Calculated properties

1. Y2O3 (Ia-3), bixbyite-type structure, in tension along [100], other stresses relaxed: r²SCAN (remark: past the first instability in r2SCAN) length of the most stretched Y–O bond at 20% tensile strain 2.446 Å, length of the most stretched Y–O bond at 20.6% tensile strain 2.515 Å, length of the most stretched Y–O bond at 21.2% tensile strain 2.548 Å, length of the most stretched Y–O bond at 22.5% tensile strain 2.722 Å, length of the most stretched Y–O bond at 23.1% tensile strain 2.796 Å, length of the most stretched Y–O bond at 23.8% tensile strain 2.873 Å